- Ta5Pt (C2/m): optB88-vdW formation energy per atom -0.28 eV/atom
- tribarium silicate (P-43m): r2SCAN meta-GGA static dielectric constant 14.8
- Cu2Ga2GeO6 (C2/m), at 9 GPa: HSE06 hybrid DFT calculated band gap 2.63 eV
- LiTiRuP (F-43m): HSE06 hybrid DFT calculated band gap 1.82 eV
- Al2S2IBr (Cm): r2SCAN+D3(BJ) formation energy per atom -1.27 eV/atom
- Ti2As (P-62m): LAK (remark: doubtful: the average over energy may be far from the value at the Fermi level itself, and can even change the other way) density of electronic states g(E) within roughly 0.2 eV on either side of the Fermi level 1.142 states/eV per atom
- Ti4MoCu3 (P4/mmm): BEEF-vdW density of electronic states g(E) within roughly 0.2 eV on either side of the Fermi level 0.942 states/eV per atom, spin polarization near the Fermi level -3.54 %, highest spin magnetic moment among all atomic sites 0.631 μ_B
- InGa2AlSb4 (C2/m): DFT (PBEsol) lowest zone-center optical phonon frequency (negative if imaginary) 46.49 cm^-1
- Zr2NbCo6Sn3 (Immm): HSE06 hybrid DFT formation energy per atom -0.49 eV/atom
- Cs5HBr3F (Cm): RS-DDH calculated band gap 5.75 eV
- Ca3Zn2P4 (C2/m): DFT (PBEsol) G_VRH 42.09 GPa, VRH Young's modulus 104.0 GPa, ν (Hill average) 0.235, polycrystalline longitudinal sound velocity 5.874 km s⁻¹, polycrystalline transverse sound velocity 3.458 km s⁻¹, θD from elastic constants 422.8 K
- YSc2Ga3N6 (P-3m1): PET-OMat-S (machine-learned potential) V/N 11.2 A^3/atom
- TiRhCu2 (I4/mmm): DFT (PBEsol) ρ(300 K) 17.9 μΩ·cm
- MnGa2Al6 (P-62m): HSE12 V/N 15.5 A^3/atom
- TiCoNiAl (Pmmm): DFT (PBEsol) formation energy per atom -0.54 eV/atom
- MgZnSSe (P4/mmm): HSE06 hybrid DFT calculated band gap 0.00 eV
- Li3BaSr2P3 (R32): HSE06 hybrid DFT calculated band gap 1.60 eV
- CaScGe2 (Amm2), same cell size and shape as YScGe2: MS-B86bl density of electronic states g(E) within roughly 0.2 eV on either side of the Fermi level 0.568 states/eV per atom, Fermi-surface average of vF 3.835 10⁵ m/s
- Na3SbS2Se2 (Fmm2): DFT (PBEsol) (remark: doubtful) static dielectric constant 12.8
- Fr6Se2IBr (P-6m2): r2SCAN meta-GGA lowest zone-center optical phonon frequency (negative if imaginary) -26.95 cm^-1, mean high-frequency relative permittivity 3.149, direction-averaged n(0) 1.775
- Ga2Al2BSb5 (R3m): PET-OMAD-S (machine-learned potential) G_VRH 28.41 GPa, VRH Young's modulus 72.73 GPa, elastic stiffness c11 93.85 GPa, elastic stiffness c12 34.41 GPa, elastic stiffness c13 31.49 GPa, elastic stiffness c33 115.3 GPa
- SrCuIn3 (I4mm): DFT (PBEsol) formation energy per atom -0.32 eV/atom
- RbKNb2O6 (R3m): r2SCAN meta-GGA calculated band gap 2.90 eV
- CuZnGe (F-43m), on the lattice of AuZnGe: HSE06 hybrid DFT density of electronic states g(E) within roughly 0.2 eV on either side of the Fermi level 0.317 states/eV per atom, Fermi-surface average of vF 11.77 10⁵ m/s
- TlAuI2 (C2/m), +1% uniaxial strain along [001]: r2SCAN meta-GGA (remark: doubtful: two programs disagree under PBEsol) a-axis lattice constant 9.320 Å
- P2Se (P21/m): HSE06+D3(BJ) V/N 19.5 A^3/atom
- RhPtAl2 (P4/mmm): WC calculated band gap 0.00 eV
- MnO (Cmc21): DFT (PBEsol) ω_max(Γ) of the simulation cell 496.8 cm^-1
- CdHgZn2Se4 (P3m1), +2.25% shear strain between [11-20] and [1-100]: Stillinger-Weber (force field) (remark: without LO-TO splitting) highest phonon wavenumber at q = 0 (without LO–TO splitting) 322 cm^-1
- Al3Co4Si4 (I-43m): PBEsol+DMFT calculated band gap 0.00 eV
- MgCoO2 (P4/mmm): SOGGA (remark: not the ground state) density of electronic states g(E) within roughly 0.2 eV on either side of the Fermi level 0.994 states/eV per atom, Fermi-surface average of vF 1.673 10⁵ m/s, spin polarization near the Fermi level -68.52 %, highest spin magnetic moment among all atomic sites 2.044 μ_B
- CaCdSn2O6 (Imm2): r2SCAN+D3(BJ) calculated lowest direct band-gap energy E_dir 2.401 eV